DFT results

crystal, space group, case, method, result
AlOs, #221, "interstitial chlorine (Cl_i) diffusion, highest-energy TS for 3D migration, Cl coordination: 3 Al + 2 Os", r2SCAN, "lower Cl vibrational frequency ħω normal to the jump path in a rigid host lattice 52 meV; ħω of Cl (stiffer of two modes perpendicular to the path, fixed host) 61 meV"
TiAl3, I4/mmm, "interstitial Cl, most stable site, Cl next to 3 Al and 2 Ti, host Al displaced off the lattice sites", r2SCAN, energy quantum of the softest of the three localised chlorine vibrations with the host held fixed 28 meV; energy quantum of the second-highest of the three localised chlorine vibrations with the host held fixed 47 meV; highest Cl vibrational frequency ħω in the rigid-lattice approximation 50 meV
ruthenium monosilicide, #221, "Cl_i center, most favorable position, Cl surrounded by 2 Si and 4 Ru atoms", r2SCAN, energy quantum of the softest of the three localised chlorine vibrations with the host held fixed 34 meV; energy quantum of the second-highest of the three localised chlorine vibrations with the host held fixed 34 meV; highest Cl vibrational frequency ħω in the rigid-lattice approximation 46 meV
TaC, Fm-3m, "Cl trapped at a vacancy of Ta, Cl next to 5 Ta and 9 C, host C displaced off the lattice sites", r2SCAN, energy quantum of the softest of the three localised chlorine vibrations with the host held fixed 28 meV; energy quantum of the second-highest of the three localised chlorine vibrations with the host held fixed 43 meV; highest Cl vibrational frequency ħω in the rigid-lattice approximation 43 meV
copper dialuminide, #140, "chlorine trapped by the copper vacancy, 4 Al and 2 Cu around Cl, after a single Al atom has migrated from its regular site to one normally occupied by Cu", r2SCAN, energy quantum of the softest of the three localised chlorine vibrations with the host held fixed 22 meV; energy quantum of the second-highest of the three localised chlorine vibrations with the host held fixed 24 meV; highest Cl vibrational frequency ħω in the rigid-lattice approximation 28 meV